{"compound": "ScPd2Sb", "space_group": "I4/mmm", "method": "GGA-PBEsol", "electronic DOS in a window of about ±0.2 eV centered on the Fermi energy [states/eV per atom]": 0.223, "⟨vF⟩ [10⁵ m/s]": 3.425, "arithmetic mean of the Voigt and Reuss shear moduli [GPa]": 27.50, "E_VRH [GPa]": 77.28, "elastic stiffness constant C11 [GPa]": 181.9, "elastic stiffness constant C12 [GPa]": 92.56}